First-principles data

formula; symmetry; system; theory; remark; result; measured
(0001) F3Lu surface; P-3c1; t_film = 10.3 Å; optB88-vdW; -; computed band gap 7.0 eV; -
C3HfNbTa; I4mm; Mo on the Nb site, sublattice concentration 1/5; DFT (PBE); -; substitution energy 1.4 eV; -
InGaAs2; P3m1; neutral As vacancy (site 3 of 6), 48-atom cell, from the pure elements; DFT (r2SCAN); -; formation energy 3.1 eV; -
L10 PdZn; P4/mmm; (101) surface, 4.4 Å film; DFT (PBE); -; "mean distance to the nearest neighbour 2.621 Å; distance between the film's outermost nuclei 2.456 Å; shortest distance between two atoms 2.621 Å"; -
In3P2Sb; P3m1; -; DFT (r2SCAN); -; "lattice constant a 4.324 Å; lattice constant c 10.65 Å"; -
(11-20) wurtzite AlN surface; -; t_film = 6.3 Å; HSE06@PBE; -; ionization potential 6.8 eV; AlN (P63mc): ionisation energy 9.5 eV (air-exposed epitaxial film, unchanged after sputter and anneal, synchrotron ARUPS)
Ge5Si3; P1; In on the Si site (site 3 of 3), sublattice concentration 1/12; optB86b-vdW; doubtful: it includes the strain energy of another functional's geometry; substitution energy 0.9 eV; -
ZnSnAs2; P3m1; (11-20) surface, 8.4 Å film; DFT (LDA); -; surface energy 0.6 J/m2; -
Hf3CN2; P-3m1; -; DFT (PBEsol); -; "lattice constant a 3.210 Å; lattice constant c 7.824 Å"; -
(11-20) CNbV surface; P3m1; t_film = 7.6 Å; DFT (PBE); -; surface energy 3.0 J/m2; -
CsO6Os2; I41/amd; H on the O site, sublattice concentration 1/24; DFT (PBE); doubtful: the average over energy may be far from the value at the Fermi level itself, and can even change the other way; density of states within about 0.4 eV of the Fermi level 0.550 states/eV per atom; -
AlGaInO6Sc; R3; Mg on the In site, sublattice concentration 1/4; DFT (PBEsol); -; substitution energy -0.4 eV; -